First-principles data

[HSE06] wurtzite GaN in P6_3mc, calcium-phosphorus pair (Ca_Ga–P_N), charge 0, spin 1/2, about C3v symmetry, nucleus: Ga with 3 N at 1.91 to 1.95 Å and 1 P at 2.23 Å, 2.23 Å from the atom with the most spin, mean of 3 alike: quadrupole coupling eQVzz/h of ⁶⁹Ga = 18.5 MHz, field-gradient asymmetry η = 0.64, net spin on the atom (in its Voronoi cell) = 0.004 electrons, net s spin on the atom (in its PAW sphere) = -0.003 electrons, net p spin on the atom (in its PAW sphere) = -0.004 electrons, net d spin on the atom (in its PAW sphere) = 0.006 electrons
[r2SCAN on HSE06 geometries] beta-Ga2O3 in C2/m, calcium-titanium pair (Ca_Ga–Ti_Ga), charge +1, spin 1/2, on the Ga site with 6 O at a mean 2.00 Å and the Ga site with 6 O at a mean 2.00 Å, about C1 symmetry, nucleus: Ga with 4 O at 1.80 to 1.91 Å, 1.91 Å from the atom with the most spin: quadrupole coupling eQVzz/h of ⁶⁹Ga = 32.5 MHz, net spin on the atom (in its Voronoi cell) = -0.006 electrons